Calculated properties

crystal, symmetry, functional, remark, ΔHf [eV per atom]
CdGe4Se5, "I4/mmm, no. 139", optPBE-vdW, -, -0.3
LiScHf2O6, R3, RPA@r2SCAN, doubtful: it includes the strain energy of another functional's geometry, -3.5
Cr4AgCdSe8, "F-43m, no. 216", PBEsol, -, -0.4
K2TeCl4Br2, "I4/mmm, no. 139", WC, doubtful: it includes the strain energy of another functional's geometry, -1.2
CaLaFe4Pb4, P4/mmm, HSE06, -, 0.0
InGa3AsSb3, "Amm2, no. 38", MACE-MPA-0 (machine-learned potential), -, -0.2
Nb3VO6, "P6322, no. 182", PBEsol, -, -2.5
Ti3NbO8, "Cmmm, no. 65", r²SCAN, -, -2.9